Calculated properties

Crystal & Space group & Method & Result \\
\hline
iron nickel silicide FeNiSi & Pnma, no. 62 & r2SCAN meta-GGA & total magnetic moment per atom 0.00 μ_B/atom \\
rubidium cadmium phosphide RbCdP$_7$ & P-3, no. 147 & r2SCAN meta-GGA & atomic volume 28.3 Å3/atom \\